At the rev-vdW-DF2 level, the band of the C-C stretch of CH3 bonded to C (mixed with the rock of CH3 bonded to C; the higher in wavenumber of 2 such; one mode per cell) at the reacting site before the step O-Hf(NEtMe)(OH)2* + H2O → O-Hf(OH)3* + HNEtMe (earlier: Hf(NEtMe)4 binds at O-H and loses NEtMe as HNEtMe, then H2O replaces the grafted group's NEtMe with OH, releasing HNEtMe (twice)) on α-cristobalite SiO2(101) with 4.9 single silanols per nm² (1.6 nm² cell) (remark: not checked against measurements) shows an infrared intensity per cell for polarization perpendicular to the surface of 0.0 km/mol.